At the HSE06-D3(BJ)//r²SCAN+rVV10 level, the etch step (*Si)2Si(OH)2 + H2O(g) → (*Si)Si(OH)3 + *SiH (H2O breaking the Si-Si back bond; once the site has reacted with 1 H2O) on Si(100)-(2×1), with one H on each dimer atom (1.18 nm² cell) (remark: not checked against measurements) shows an adsorption energy before reaction (negative if bound) of -0.47 eV and a reaction energy (from the separated reactants to the product) of -0.73 eV.
At the HSE06-D3(BJ)//r²SCAN+rVV10 with a ωB97M-V cluster correction level, the etch step (*O)3Si(CH3) + HF(g) → (*O)2SiF(CH3) + *OH (HF breaking the Si-O back bond) on amorphous SiO2 with 4.1 × 10¹⁴ Si-CH3 groups/cm² (at the silicon atom originally bound to oxygen at 1.61, 1.64 and 1.66 Å and to carbon at 1.84 Å, with the 1.66 Å bond being cleaved, 1.45 nm² slab model) (remark: not checked against measurements; one patch of a glass that a learned potential made; one site of one small amorphous model) shows an adsorption energy before reaction (negative if bound) of -0.39 eV.